First-principles data

hexagonal Ti6FeIn2 (P-62m), Zr replacing Ti (13-fold site), 1 in 18 / r2SCAN-L (remark: doubtful: it includes the strain energy of another functional's geometry) / substitution energy: -0.01 eV
GaBNP, Zn replacing Ga in a sheet, 1 in 8 / r²SCAN / cell parameter a: 3.220 angstrom / b-axis lattice constant: 5.645 angstrom / thickness t measured between outermost atomic centres: 3.707 angstrom / average nearest-neighbor distance at the 2-coordinate dopant site: 1.908 angstrom / per-atom area change ΔA/A0: -0.354 %
orthorhombic IrCo4Al5 (Cmmm) / PET-OMat-S (machine-learned potential) / lowest q = 0 optical phonon frequency ν_opt (minus sign if imaginary): 86.11 1/cm
monoclinic Ni4Co2AuIn3 (Pm) / BLYP / total magnetic moment per atom: 0.42 μB/atom
tetragonal Hf2Ge(101) surface (I4/mcm), 10.2 Å film / SevenNet-0 (machine-learned potential) / specific surface energy: 1.83 J m-2
tetragonal Sr2Au4Zn3Ga (P-4m2) / HSE / electronic density of states near the Fermi level (within about 0.4 eV): 0.352 states/eV per atom
monoclinic YSc5InN7 (Cm), neutral vacancy on the N sublattice (site 2 of 7), 28-atom cell / HSE / calculated largest energy gap near the Fermi level: 0.995 eV / calculated ε(lowest unoccupied) − ε(highest occupied): 0.000 eV
rhombohedral La8As5S3 (R-3m) / r²SCAN / cell parameter a: 8.619 angstrom / unit-cell parameter c: 21.05 angstrom / ρ: 5.821 g/cm³ / average distance from each atom to its closest neighbor: 3.042 angstrom / mean interatomic distance between arsenic and its 6 nearest neighbouring atoms: 3.045 angstrom